Simulation summary

At the HSE06 level, a strontium-for-hafnium substitution (Sr_Hf) in HfZrO₄ (hafnium zirconium oxide) (Pc) (polar orthorhombic phase, Hf and Zr in alternate (001) planes, charge -1, spin 1/2, about C1 symmetry, nucleus: Sr with 8 O at 2.32 to 3.06 Å, part of the defect, 2.34 Å from the atom with the most spin) (remark: this charge is never the stable one) shows a CQ(⁸⁷Sr) of -57.2 MHz, a quadrupolar asymmetry parameter ηQ of 0.69, a N↑ − N↓ in the atom's Voronoi cell of 0.021 electrons, a s-projected spin magnetization within the atom's PAW sphere of 0.008 electrons, an integrated p spin density inside the atomic PAW sphere of 0.013 electrons and a d-orbital spin population in the atom's PAW sphere of 0.013 electrons.
According to r²SCAN+rVV10 on rev-vdW-DF2 geometries, an ordered monolayer of the thiol C11H25NS (R-SH → RS* + ½ H2, R = 11-aminoundecyl) on pristine W(110) (remark: this kind of calculation missed its lab check) has a surface coverage that minimizes the energy per molecule (out of 3.54, 4.04 and 4.72) of 4.04 molecules/nm².
At the TASK on r²SCAN geometries level, Si-substituted Zn₂SnO₄ (P₄₁₂₂) (3.12% Zn-site substitution, [Si] = 7.7×10²⁰ cm⁻³) (periodic array of neutral dopants, site beside 4 O, at the undoped r2SCAN lattice, site symmetry 2, no spin-orbit coupling) (remark: not checked against measurements; another form is close in energy, and other methods may prefer it) shows a number of free electrons per dopant atom of 2.
At the rev-vdW-DF2 level, the reaction Al(CH3)2Cl* → Al(CH3)Cl* + CH3* on Al-terminated γ-TiAl(110) precovered with 6.6 I per nm² (1.37 nm² cell) (remark: this method missed its lab check on clean surfaces' barriers; the saddle has no imaginary mode on a rigid slab; the surface itself rearranges; the layer rearranges into a higher form than its reference, and a lower one may exist; may include a further rebuilding of the surface) shows an Ea,app (from the gas-phase reactant) of 1.11 eV.